- Ge-Ge bond oxidation by aqueous H2O2 in wet etching of germanium (modeled as a GeHF2-GeH3 cluster), 3 further explicit waters, etchant at 1 mol/L, multistep oxidation: ωB97M-V/SMD//B3LYP-D4 (remark: this method missed its lab check; ωB97M-V's barriers for Ge and SiGe are far above those from measured etch rates) gas-phase electronic contribution to ΔG‡ at 25 °C 3.9 kJ mol⁻¹, continuum solvation contribution to the Gibbs energy of activation at 25 °C 55.5 kJ mol⁻¹, vibrational zero-point term in the activation Gibbs energy at T = 25 °C 3.2 kJ mol⁻¹, thermal enthalpy term in the activation free energy at 25 °C -1.7 kJ mol⁻¹, contribution of the entropy of activation to ΔG‡ at 25 °C (−TΔS‡) 57.0 kJ mol⁻¹